{"formula": "CoNiInSb", "sg": "Pmn21", "xc": "LAK", "remark": "doubtful: it includes the strain energy of another functional's geometry", "formation energy [eV/atom]": 0.15}